Compound, Symmetry, Functional, Relative excess of N(E) just below EF over N(E) just above [%], Density of states on the low-DOS side of the Fermi energy [per eV per atom]
Ti3N, "P6222, hexagonal", r2SCAN meta-GGA, 33, 0.36